Simulation summary

Crystal & Symmetry & System & Functional & Remark & Result \\
\hline
B2BaRh2(101) slab & I4/mmm & d_slab = 3.7 Å & rMS-RPBEl & doubtful: it includes the strain energy of another functional's geometry & E_surf 1.4 J/m2 \\
Ag8In2Mg(100) slab & C2/m & d_slab = 21.5 Å & r2SCAN & - & mean nearest-neighbor separation 2.873 Å; slab thickness between the outermost nuclei 20.84 Å; minimum nearest-neighbour distance 2.847 Å \\
Au3Ag3Ga & P63/m & - & PBEsol & - & length of lattice vector a 7.561 Å; unit-cell edge length c 4.706 Å; ρ 14.03 g/cm^3; mean nearest-neighbor separation 2.796 Å; minimum nearest-neighbour distance 2.785 Å \\
As2GaY6 & - & (10-10) surface slab, ~14 Å thick, indexed on the ordered crystal's axes, outermost Y replaced by Lu & HSE12s & - & calculated E_gap 0.0 eV \\
Hf2CrB6 & P6/mmm & (10-10) surface, 13.8 Å film & HSE06 & - & calculated E_gap 0.0 eV \\
AgAlScZn & F-43m & - & r2SCAN+D3(BJ) & - & density of electronic states g(E) within roughly 0.4 eV on either side of the Fermi level 0.291 states/eV per atom \\
Al5Ga2InN8 & Pmm2 & neutral nitrogen vacancy (V_N) (site 2 of 6), 32-atom cell, chemical potentials of the pure elements & SevenNet-l3i5 (machine-learned potential) & - & formation enthalpy 3.3 eV \\
Ca8In2Pt(001) slab & C2/m & d_slab = 6.7 Å & AM05 & - & density of electronic states g(E) within roughly 0.2 eV on either side of the Fermi level 1.009 states/eV per atom \\
Hf5CuZn4 & P4/mmm & neutral Zn vacancy (site 1 of 2), 40-atom cell, from the pure elements & r2SCAN & - & formation enthalpy 1.9 eV \\
Cu3SbSe4 & Pmm2 & - & PBEsol & - & density of electronic states g(E) within roughly 0.4 eV on either side of the Fermi level 0.516 states/eV per atom \\
YZnIn6 & P4/mmm & neutral Y vacancy, 32-atom cell, from the pure elements & HSE06 & doubtful: it includes the strain energy of another functional's geometry & formation enthalpy 2.1 eV \\
BaRh2Zn2(100) slab & I4/mmm & d_slab = 4.5 Å & HISS & doubtful: it includes the strain energy of another functional's geometry & E_surf 1.0 J/m2 \\
C3Hf3N2Zr2 & P1 & neutral hafnium antisite on the zirconium site (Hf_Zr) (site 1 of 2), 30-atom cell, chemical potentials of the pure elements & PBEsol & - & formation enthalpy -0.1 eV \\
Hg3Te5Zn2(100) slab & C2 & d_slab = 10.0 Å & r2SCAN+D3(BJ) & - & ionization potential (IP) 5.5 eV \\
Al3PdZr2 & P6_3/mmc & substitutional lithium on the palladium site (Li_Pd), 1 of 6 replaced & r2SCAN & - & substitution energy 1.9 eV \\
Mo3InS3 & P63/m & (0001) surface, 8.8 Å film & PBEsol & - & work function 4.5 eV \\
AuAsO4 & I-4 & (100) surface, 9.0 Å film & LDA & - & EA 6.5 eV \\
Ge2LaNiRu & F222 & - & SevenNet-0 (machine-learned potential) & - & GH 31.52 GPa; Young's modulus (Voigt–Reuss–Hill average) 86.09 GPa; elastic stiffness c11 160.2 GPa; elastic stiffness c12 88.08 GPa; elastic stiffness c13 87.49 GPa; elastic stiffness c33 124.3 GPa \\
Al3CoMn2 & P4/mmm & substitutional tin on the aluminum site (Sn_Al) (12-fold site), 1 of 12 replaced & r2SCAN & - & substitution energy 1.1 eV \\
Al5In2Sb7 & Imm2 & - & r2SCAN & - & length of lattice vector a 4.442 Å; cell length b 31.09 Å; unit-cell edge length c 6.277 Å \\
La2NaO6Ta & R3 & substitutional fluorine on the oxygen site (F_O) (site 1 of 2), 1 of 24 replaced & HSE06 & - & substitution energy 0.9 eV \\
Mg3PdPt & Cmcm & - & HSE06 & - & density of electronic states g(E) within roughly 0.2 eV on either side of the Fermi level 0.306 states/eV per atom \\
Co4Cu3Ni & R-3m & neutral copper antisite on the cobalt site (Cu_Co) (next to 6 Co, 4 Cu and 2 Ni), 32-atom supercell & r2SCAN & - & density of electronic states g(E) within roughly 0.4 eV on either side of the Fermi level 0.783 states/eV per atom; spin polarization ratio near the Fermi energy -65.15 %; total spin moment per cell 29.2 Bohr magnetons; largest atomic spin magnetic moment 1.983 Bohr magnetons \\
As4Be2SiSn & I-4 & - & r2SCAN & - & elastic stiffness c33 127.4 GPa; elastic stiffness c44 64.52 GPa; ν (Hill average) 0.214; polycrystalline longitudinal sound velocity 5.588 km s⁻¹; vt (polycrystal) 3.371 km s⁻¹; θD from the mean sound velocity 404.8 K \\